Computed values

formula & space group & system & theory & result \\
\hline
tetragonal Nd$_4$LiSe$_5$ & I4/m & - & DFT-r2SCAN & heat of formation -2.05 eV per atom \\
stephanite (Ag$_5$SbS$_4$) & - & - & r²SCAN+rVV10 & heat of formation -0.17 eV per atom \\
Ca16Mg7ReBi16 & P1 & - & r²SCAN+rVV10 & density ρ 5.84 g cm⁻³; energy relative to competing phases 92 meV/atom; cohesive energy 3.21 eV per atom \\
tetragonal ordered Hg$_{0.5}$Zn$_{0.5}$Se & I$\bar{4}$2d & - & DFT-r2SCAN & net magnetization 0.00 μB per atom \\
cubic Zn$_2$Ni$_6$Y$_3$ & Im$\bar{3}$m & - & r²SCAN+rVV10 & net magnetization 0.00 μB per atom \\
tetragonal silicon disulfide & I$\bar{4}$2d & point defect Ga$_{\mathrm{Si}}$ & r²SCAN, against HSE06's band edges & defect acceptor level above the valence band edge 0.95 eV; trap depth of the deepest defect level, relative to the nearest band edge 0.95 eV \\
tetragonal Ni$_4$Ti$_4$Ge$_7$ & I4/mmm & - & DFT-r2SCAN & net magnetization 0.00 μB per atom \\
(110) Heusler FeCo$_2$Si surface & - & - & RPBE & RPBE-calculated oxygen adsorption energy ΔE_O* -0.067 eV \\